Relaxed structures from a DFT study of Zn on Hf's site near the interface of amorphous HfO2 on amorphous InGa3Zn2O8

They can include metastable forms and reference structures, such as a clean host or a free molecule. Learned potentials proposed many of the starting structures, and made any amorphous part.

A periodic cell (Ga60Hf79In20O320Zn41, charge +3, net moment 1 μB), relaxed in HSE06:
520
Lattice="11 11 0 -11 11 0 0 0 25.96" pbc="T T T"
O -4.668 8.34 0.022
Ga 0.815 15.981 0.104
Ga 0.826 4.788 0.227
O 6.085 8.674 0.338
O 0.573 12.363 0.364
O 0.641 1.293 0.464
Ga 1.757 9.285 0.598
Ga -9.121 9.396 0.63
O 4.154 11.002 0.589
O 4.354 16.855 0.594
O 4.507 5.728 0.742
O -6.544 11.007 0.692
Zn 4.587 12.924 0.845
O 0.397 19.276 0.806
O 0.466 7.993 0.866
O 3.42 8.439 0.929
O -7.505 8.501 0.91
O -0.828 17.064 0.948
O -0.756 5.748 1.003
Zn -6.176 12.906 1.039
In -1.26 13.469 1.112
In -1.173 2.397 1.215
O -3.299 9.998 1.29
O 1.75 16.545 1.61
O 1.822 5.463 1.714
Zn -3.685 11.863 1.702
O -3.831 16.83 1.715
O -3.924 5.629 1.817
Zn -3.983 7.802 1.785
Zn 7.228 12.11 1.777
In -1.084 20.77 1.849
Zn 6.934 7.814 1.94
Ga 4.626 9.744 1.926
In -1.277 9.786 1.877
O -9.868 10.384 2.031
O 1.069 10.357 1.966
Ga -6.427 9.774 2.113
Ga 1.351 12.301 2.106
O 3.037 13.103 2.068
Ga -9.546 12.28 2.202
O -7.816 13.014 2.21
O -4.72 13.608 2.181
Zn -5.27 15.52 2.167
Ga 0.495 17.819 2.216
Ga 0.542 6.757 2.315
O -2.068 7.704 2.299
O 9.249 11.723 2.438
O 5.797 13.241 2.44
O 0.534 14.029 2.411
In 3.518 17.721 2.364
O -2.223 19.059 2.442
O 0.55 2.986 2.457
Ga -2.122 5.548 2.527
In 3.475 6.706 2.523
O 6.37 10.471 2.513
O -1.634 11.882 2.477
Ga -2.12 16.611 2.53
O -2.243 3.598 2.57
O -2.072 14.752 2.596
Zn 2.644 3.813 2.723
Zn 2.53 14.887 2.658
Zn 5.979 15.21 2.814
O -5.768 8.045 2.856
O 5.177 7.972 2.955
O -5.185 11.051 3.019
O 1.77 18.846 3.043
O 1.789 7.909 3.103
O 4.232 4.842 3.404
O 3.611 10.345 3.377
O 4.187 15.888 3.368
O -7.591 10.151 3.511
Zn 4.181 12.296 3.537
O -0.451 16.878 3.525
O -0.39 5.752 3.56
Ga 1.804 9.748 3.677
Zn -6.873 11.997 3.736
Zn -3.368 13.799 3.689
Ga -9.394 9.6 3.767
Ga 0.197 4.057 3.949
Ga 0.074 15.104 3.869
O -0.921 9.657 3.985
O -0.608 20.574 3.999
O 1.217 11.722 4.056
O -9.824 11.789 4.135
Zn -2.796 2.796 4.254
O -2.767 6.025 4.302
Ga 6.81 10.57 4.274
O -2.863 17.08 4.274
In -2.033 7.961 4.495
Ga -4.222 10.639 4.5
In -0.895 11.767 4.502
O 1.812 15.343 4.526
In -1.946 18.948 4.55
O 1.903 4.122 4.612
In 10.142 11.599 4.615
Ga -5.625 7.876 4.721
O -3.964 8.865 4.72
Ga 5.502 7.864 4.764
O 6.597 14.703 4.829
O 3.323 6.745 4.899
O 7.109 8.873 4.872
O -2.963 11.986 4.946
O 3.471 17.908 4.893
O 8.059 11.84 5.012
O -0.77 13.967 5.039
O -0.893 2.999 5.055
O -4.381 14.569 5.084
Ga 3.398 16.05 5.14
Ga 3.452 4.947 5.215
O 3.684 13.14 5.163
O -7.26 12.971 5.281
O 1.664 9.294 5.496
Ga -3.774 5.257 5.575
O 5.679 11.234 5.58
Ga -3.784 16.189 5.557
O 1.631 20.264 5.606
O 5.842 6.379 5.732
O -5.099 6.461 5.733
In 1.941 12.378 5.944
O -5.107 11.244 5.992
In -9.028 12.284 6.049
Ga 2.687 7.927 6.092
Zn 5.132 13.956 6.086
Zn -5.875 13.886 6.194
Ga 2.777 19 6.18
O 4.507 8.619 6.276
O -1.264 7.926 6.43
O -6.432 8.695 6.367
O -0.155 11.351 6.528
O -1.237 18.898 6.484
O -0.11 0.344 6.62
Zn 0.028 9.351 6.581
Ga -0.485 3.46 6.844
Ga 4.639 10.361 6.847
Ga 7.132 11.675 6.834
Ga -3.516 12.097 6.782
Ga -0.557 14.403 6.807
O 4.098 15.538 6.793
Zn 0.075 20.295 6.783
O 4.09 4.475 6.88
Ga -6.236 10.383 7.124
O -2.993 5.158 7.241
O -0.387 5.23 7.198
O 1.148 2.731 7.283
O 3.016 11.067 7.291
O 1.083 13.696 7.287
O -0.448 16.146 7.307
O -3.033 16.175 7.26
Zn 5.647 7.208 7.419
Zn -5.324 7.272 7.43
O -7.946 11.014 7.415
O 6.396 13.272 7.418
Ga -1.83 6.622 7.594
O -4.642 13.312 7.591
O -1.886 13.314 7.589
Ga -1.845 17.587 7.627
O -1.721 2.446 7.741
O 2.019 7.457 7.718
O 8.439 10.697 7.749
O 2.043 18.423 7.746
O -2.654 10.74 7.767
O 5.987 10.538 8.094
O -3.565 7.631 8.222
O 7.407 7.617 8.213
Ga -1.045 11.612 8.187
Ga 9.921 11.734 8.214
Zn 0.94 5.9 8.315
Zn 0.926 16.888 8.325
O 0.417 9.834 8.618
O -5.179 10.395 8.603
In -3.268 3.569 8.653
In -3.295 14.608 8.687
Ga 4.23 15.693 8.727
O 0.461 20.792 8.703
Ga 4.212 4.646 8.801
Ga -3.526 9.403 8.842
Ga 7.514 9.385 8.795
Ga 2.22 10.372 8.822
O -6.446 6.659 8.886
O 4.544 6.66 8.892
Ga -8.762 10.348 8.938
Zn 1.787 2.653 9.037
Zn 1.78 13.679 9.005
Zn 5.44 12.628 9.083
O 3.793 13.897 9.113
O -0.778 6.887 9.211
Zn -5.492 12.506 9.19
O -7.213 13.851 9.186
O -0.794 17.899 9.23
Ga 2.867 7.413 9.425
O 3.515 9.215 9.469
O 6.046 15.63 9.478
Ga 2.863 18.391 9.476
O 2.386 5.467 9.605
O -7.514 9.174 9.611
O -4.98 15.643 9.561
O 2.39 16.463 9.611
O 1.963 11.789 9.922
Ga -0.247 8.702 9.977
O -9.034 11.791 10.003
O -1.077 11.991 10.016
Ga -0.258 19.7 10.041
O -2.029 9.311 10.107
O 8.954 9.312 10.124
O 9.889 11.967 10.072
O -3.807 13.069 10.101
O 7.143 13.055 10.063
In -4.659 6.622 10.178
In 6.328 6.652 10.162
O 6.397 8.939 10.35
O -2.136 4.16 10.465
O -4.563 8.816 10.475
O -2.139 15.183 10.456
O 1.389 7.878 10.581
O 4.798 11.657 10.589
O 1.353 18.831 10.622
Ga -1.439 5.867 10.681
Ga -6.113 9.866 10.719
Ga 4.804 9.862 10.719
O 1.141 14.151 10.749
Ga -1.455 16.892 10.699
O 1.09 3.162 10.753
O -6.133 11.684 10.786
Ga -2.669 11.942 10.995
Ga 8.275 11.947 11.009
Zn 0.505 11.449 11.103
O -2.848 6.854 11.165
Zn -10.517 11.461 11.157
In -7.632 12.985 11.21
In 3.339 12.987 11.16
O -2.877 17.893 11.153
Ga 1.84 4.8 11.412
Ga 1.862 15.803 11.412
Ga 7.918 8.85 11.648
Zn -3.749 14.481 11.575
Zn 7.264 14.498 11.569
O 3.539 4.022 11.688
O -0.016 5.356 11.699
Ga -3.03 8.804 11.657
O 3.557 14.997 11.691
O -0.023 16.328 11.686
O 5.109 6.694 11.846
O 0.108 9.607 11.831
O -5.897 6.656 11.856
O 0.102 20.615 11.863
In -0.712 3.14 12.031
In -0.707 14.158 12.013
O -3.284 10.688 12.179
O 7.635 10.707 12.201
O -6.464 9.38 12.435
O 4.501 9.352 12.404
Ga 4.733 5.077 12.505
Ga 1.147 8.05 12.48
O -2.614 13.101 12.492
O 8.375 13.102 12.497
Ga 4.739 16.046 12.531
Ga 1.153 19.052 12.502
O 2.115 6.352 12.828
O 0.019 12.299 12.79
O 2.118 17.325 12.817
O 0.051 1.307 12.869
O 2.861 11.965 12.895
O -8.115 11.97 12.96
O -4.784 15.122 12.978
O 6.245 15.121 12.996
Zn -5.279 8.042 13.176
Zn 5.698 8.038 13.204
O 1.323 3.78 13.317
O -3.382 8.257 13.348
O 7.591 8.271 13.336
O 1.293 14.742 13.319
O -0.39 7.434 13.416
Zn -0.611 10.426 13.437
O -0.403 18.417 13.395
Zn -0.562 21.413 13.505
Zn 3.425 10.22 13.632
Zn -7.557 10.213 13.684
O -1.254 4.185 13.818
O -1.283 15.207 13.797
Hf 0.255 5.545 13.874
Hf 0.256 16.537 13.858
Hf 1.642 2.022 14.079
O 2.104 8.629 14.062
Hf -3.57 11.81 14.05
Hf 7.439 11.808 14.107
Hf 1.581 12.96 14.057
O 2.125 19.633 14.058
O 4.3 5.271 14.349
O 4.303 16.245 14.37
Zn -2.047 7.52 14.517
Zn -2.079 18.493 14.494
Hf 3.165 6.927 14.709
O -2.075 10.69 14.701
O 8.938 10.686 14.737
O -5.231 13.028 14.695
O 5.756 13.043 14.722
Hf 3.196 17.943 14.686
O -6.045 7.93 14.961
O 4.912 7.946 14.971
Hf -5.297 15.017 15.036
O -10.504 10.663 15.143
O 0.506 10.769 15.052
Hf 5.731 15.026 15.065
O -4.876 10.614 15.271
O 6.112 10.624 15.269
O -2.516 13.139 15.306
O 1.663 5.672 15.382
O 8.534 13.127 15.362
O 1.669 16.712 15.356
O 3.275 10.592 15.518
O -7.864 13.54 15.463
O 3.04 13.46 15.465
O -0.915 5.949 15.624
O -7.736 10.622 15.621
O -3.703 16.059 15.579
O -0.933 16.956 15.597
O -3.673 5.039 15.652
O 0.416 13.176 15.717
O 0.53 2.099 15.77
Hf -1.852 4.097 15.809
Hf -1.896 15.102 15.772
O -2.999 7.94 16.133
Hf 1.546 9.445 16.14
Hf -1.066 11.847 16.081
Hf 9.986 11.826 16.133
Hf -6.351 11.996 16.093
Hf 4.56 12.006 16.069
O -3.046 18.921 16.133
Hf -9.402 9.448 16.264
Hf -4.808 8.841 16.403
Hf 6.142 8.86 16.418
O 2.698 7.676 16.604
O 2.79 18.717 16.572
O -0.009 8.104 16.737
O 0.01 19.079 16.76
O -0.029 4.065 17.035
O -0.076 15.108 17.033
Hf 1.887 3.046 17.102
Hf 0.674 6.196 17.104
Hf 1.794 13.953 17.117
O 5.391 14.938 17.067
O -5.559 14.955 17.052
Hf 0.669 17.16 17.062
O -5.434 7.083 17.526
O 10.095 10.344 17.516
O -0.944 10.385 17.497
O 5.479 7.183 17.561
O -5.046 12.17 17.619
O 5.875 12.211 17.588
O -2.517 4.173 17.736
O -2.566 15.314 17.707
Hf -1.874 19.495 17.705
Hf -1.875 8.471 17.762
O -1.513 12.862 17.845
Hf -4.17 16.618 17.814
Hf -4.113 5.487 17.851
O -6.042 9.598 17.927
O -3.526 9.654 17.937
O 4.901 9.692 17.931
O 7.465 9.706 17.892
O 2.121 10.095 17.874
O 3.425 12.849 17.86
O -7.473 12.899 17.85
O -1.432 1.714 17.964
O 2.187 4.846 18.023
O 2.147 15.761 17.984
O -8.996 10.032 18.122
Hf -7.167 7.885 18.396
Hf 3.636 8.058 18.442
O 0.972 12.77 18.544
O 1.128 1.891 18.568
O -2.75 6.771 18.669
O -2.734 17.892 18.699
Hf -5.7 13.824 18.803
Hf 5.185 13.817 18.823
O 1.734 18.363 18.84
Hf -0.88 3.53 18.918
O -0.244 5.682 18.921
Hf -0.979 14.667 18.881
O -0.252 16.773 18.917
O 1.619 7.458 18.982
Hf 6.277 10.94 19.113
Hf -4.599 10.898 19.222
Hf -0.971 11.458 19.214
Hf 9.974 11.237 19.345
Hf 2.559 11.496 19.303
Hf -8.375 11.651 19.29
O -4.904 15.756 19.445
O 6.172 15.597 19.513
O -0.898 8.357 19.572
O 3.874 17.237 19.606
O -0.836 19.651 19.609
O 3.824 6.467 19.716
O 6.815 13.01 19.791
O -4.084 13.068 19.8
Hf 1.746 5.578 19.946
O -6.398 11.892 19.942
Hf 1.787 16.544 19.895
O 4.506 11.935 19.97
O -7.622 9.09 20.099
O 3.101 9.372 20.099
O -2.625 10.771 20.13
O 0.692 10.752 20.137
O 8.196 10.734 20.174
Hf 1.2 19.761 20.219
O -2.113 4.409 20.282
O -10.254 10.786 20.303
O 0.673 14.902 20.347
O -2.156 15.577 20.263
O 0.721 3.856 20.385
Hf -1.559 6.412 20.444
O -1.229 13.118 20.446
O -6.774 14.441 20.446
O 4.083 14.457 20.441
Hf -1.516 17.545 20.423
O -1.098 1.936 20.486
Hf 0.896 8.74 20.514
O 5.852 9.687 20.824
O -4.813 9.76 20.994
O -8.597 12.646 21.104
O 2.22 12.624 21.123
Hf 4.725 5.329 21.198
Hf 7.464 14.298 21.209
O 0.454 17.947 21.159
O 0.378 6.727 21.279
O -2.936 7.636 21.329
Hf -3.381 14.262 21.255
Hf 4.671 16.315 21.265
O -2.985 18.734 21.314
Hf 0.559 2.2 21.573
Hf 0.432 13.305 21.579
Hf 7.584 9.575 21.701
O 2.611 16.744 21.739
O 2.641 5.583 21.776
Hf -2.815 9.58 21.821
Hf 4.134 8.974 21.885
Hf -6.539 9.082 21.861
O -4.433 4.908 22.032
O -5.728 7.193 22.015
O 5.281 7.203 22.04
O -0.682 9.438 21.965
Hf -6.782 13.042 22.026
Hf 4.061 13.009 21.988
O -4.352 15.93 22.002
O 2.165 8.391 22.21
O 2.125 19.714 22.2
O -1.833 16.816 22.424
O -1.893 5.659 22.494
O 9.694 10.215 22.464
O 4.002 10.906 22.47
O -6.765 11.019 22.513
O -4.76 13.187 22.5
O 6.058 13.171 22.467
O -2.487 2.853 22.916
O -2.286 13.883 22.924
O -6.744 15.017 22.928
O 4.102 14.994 22.904
Hf -3.792 17.646 22.943
Hf -3.742 6.631 22.978
Hf 1.522 6.678 23.105
O 0.406 14.539 23.142
Hf 1.538 17.893 23.052
O 0.73 0.856 23.198
O 0.342 3.356 23.196
O 9.341 11.179 23.235
O 7.963 11.212 23.293
O 0.363 11.96 23.272
Zn -9.863 10.006 23.421
O -3.703 8.638 23.527
O -2.278 10.706 23.519
O 7.153 8.771 23.563
Hf -0.294 10.1 23.801
Hf -1.453 4.303 23.936
Hf -1.374 15.49 23.872
O 0.172 19.358 23.885
O 0.218 8.087 23.99
O 4.225 8.899 24.041
O -6.637 9.008 23.989
O 3.036 12.709 24.016
O -7.749 12.779 24.074
Hf 6.949 13.148 24.338
O 3.055 17.502 24.305
Hf -3.852 13.245 24.396
O -5.223 5.949 24.467
O 5.799 6.067 24.506
O 3.055 6.358 24.456
Hf 3.73 10.843 24.515
O 5.797 11.311 24.54
O 0.259 16.933 24.492
O 0.264 5.709 24.568
Hf -6.884 10.951 24.578
Hf 1.262 2.1 24.696
O -4.816 11.333 24.655
Hf 1.175 13.268 24.669
O -2.548 17.576 24.679
Hf 4.101 4.433 24.829
O -2.551 6.327 24.798
Hf 4.067 15.571 24.795
O 1.757 10.168 24.951
O -3.007 15.002 25.002
O -8.814 10.348 25.081
O -3.008 3.71 25.195
Hf -3.456 9.916 25.161
Hf 7.182 9.983 25.191
Hf -6.356 7.499 25.313
Hf -0.944 18.596 25.323
Hf 4.531 7.43 25.374
O -5.553 14.026 25.431
O 5.331 14.047 25.384
O 2.256 14.907 25.42
O 2.296 3.794 25.495
Hf -0.89 7.269 25.452
O -1.399 9.351 25.546
O -0.366 3.408 25.579
O -0.385 14.622 25.56
Zn -3.815 16.504 25.815
Zn -3.94 5.271 25.895
O 9.024 9.343 25.868
O 7.837 11.963 25.903
O -2.752 12.395 25.897
